Computed values

| Crystal | Symmetry | Method | Intensity reflection coefficient at 450 nm [%] | Intensity reflection coefficient at 550 nm [%] | Intensity reflection coefficient at 633 nm [%] | Intensity reflection coefficient at 650 nm [%] |
|---|---|---|---|---|---|---|
| PtAu2Bi4 | Cmmm | r2SCAN+rVV10 | 55 | 56 | 56 | 58 |